An I atom (bonded to 3 Ru of the surface; one of 4 alike) of reacted SiI4 (split into Si (on Ru) and 4 × I (on Ru)) on bare (0001)-oriented ruthenium surface (adsorption density 0.99 nm⁻²) was studied in r2SCAN ΔSCF on r2SCAN+rVV10 geometries (remark: not checked against measurements; other products may be lower), where its ΔBE(I 3d5/2) vs. I bonded to Si in SiI4(g) (adsorbate-free surface work function Φ added) equals -1.59 eV, its I 3d5/2 XPS shift due to initial-state effects, relative to Si-bound I in SiI4 vapor, after adding the work function of the surface without adsorbate equals 1.09 eV and its I 3d5/2 final-state shift (screening part only) vs. Si-bonded I in SiI4(g), after adding the adsorbate-free surface work function equals -2.68 eV.

An I atom (in HHfI2O; bonded to Hf; one of 2 alike) of the adsorbed product of the step O-HfI3* + H2O → O-HfI2(OH)* + HI (earlier: HfI4 binds at O-H and loses I as HI) on α-cristobalite SiO2(101) slab with single (Q3) silanols at a coverage of 4.9 nm⁻² (adsorption density 0.61 nm⁻²) was studied in PBEsol ΔSCF on r2SCAN+rVV10 geometries (remark: not checked against measurements; the product may have lower forms), where its I 3d5/2 binding energy minus that of I bonded to Hf in gaseous HfI4 equals -0.95 eV.

Within r2SCAN ΔSCF on r2SCAN+rVV10 geometries, an I atom (no bond to the surface; accepting 3 H bonds from N) of reacted HI (split into I (with no bond to the surface) and H (on N)) on β-Si3N4(0001) termination carrying 6.0 NH2 + 6.0 NH per nm² (adsorption density 0.67 nm⁻²) (remark: not checked against measurements; other products may be lower) is found to have an I 3d5/2 binding energy minus that of I bonded to H in gaseous HI of -5.77 eV, an I 3d5/2 initial-state shift vs. H-bound I in HI(g) of -3.88 eV and a final-state effect on the I 3d5/2 core-electron binding energy shift from I bonded to H in gaseous HI of -1.89 eV.

An I atom (in a molecule with no bond to the surface; accepting 2 H bonds from O) of intact adsorbed SiH2I2 on Al2O3 (amorphous, 7.2 surface OH per nm²) (adsorption density 0.90 nm⁻²) was studied in r2SCAN ΔSCF on r2SCAN+rVV10 geometries (remark: not checked against measurements; one small patch, and a learned potential made the glass; the surface is metastable, as it has a lower form; partly dissociated, with a bond stretched by over 18%; a bond of the surface opens), where its I 3d5/2 binding energy minus that of I bonded to Si in gaseous SiH2I2 equals -2.97 eV, its I 3d5/2 initial-state shift vs. Si-bound I in SiH2I2(g) equals -1.84 eV and its final-state effect on the I 3d5/2 core-electron binding energy shift from I bonded to Si in gaseous SiH2I2 equals -1.13 eV.

An I atom (bonded to Hf of the surface) of reacted HfI4 (split into HfI3 (on F) and I (on Hf)) on monoclinic HfO2(-111) fluorinated to 18.3 F atoms/nm² (adsorption density 0.76 nm⁻²) was studied in PBEsol ΔSCF on r2SCAN+rVV10 geometries (remark: not checked against measurements; the surface is metastable, as it has a lower form; other products may be lower), where its I 3d5/2 binding energy minus that of I bonded to Hf in gaseous HfI4 equals -1.13 eV.

An I atom (in I2Ti; bonded to Ti, and to Ir of the surface; one of 2 alike) of reacted TiI4 (split into I2Ti (on Ir) and 2 × I (on Ir)) on bare (111)-oriented iridium surface (adsorption density 0.98 nm⁻²) was studied in r2SCAN ΔSCF on r2SCAN+rVV10 geometries (remark: not checked against measurements; other products may be lower), where its core-level I 3d5/2 binding-energy shift (relative to I bonded to Ti in gaseous titanium tetraiodide, after adding the adsorbate-free surface's work function) equals -1.08 eV, its initial-state part of the I 3d5/2 shift (relative to I bonded to Ti in gaseous titanium tetraiodide, after adding the adsorbate-free surface's work function) equals 1.03 eV and its final-state (screening) part of the I 3d5/2 shift (relative to I bonded to Ti in gaseous titanium tetraiodide, after adding the adsorbate-free surface's work function) equals -2.11 eV.

An I atom (bonded to 2 Ru and Al of the surface) of reacted TiI4 (split into I3Ti (on Al and Ru) and I (on Al and Ru)) on clean RuAl(110) slab (adsorption density 1.00 nm⁻²) was studied in RPBE ΔSCF on r2SCAN+rVV10 geometries (remark: not checked against measurements; other products may be lower), where its core-level I 3d5/2 binding-energy shift (relative to I bonded to Ti in gaseous titanium tetraiodide, after adding the adsorbate-free surface's work function) equals -1.80 eV.